DFT results

Q: What does DFT (r2SCAN) give for Cu$_2$BeSiS$_4$ [I$\bar{4}$2m, No. 121]?
A: The calculated band-gap energy is 1.85 eV.